zirconium(IV) telluride (ZrTe2) [No. 164], Bi substitutional on Te (Bi_Te), 1-in-18 doping, with -0.75% equibiaxial strain parallel to (0001); PBE+D3(BJ); DOS within ~0.4 eV of EF: 0.401 states/eV per atom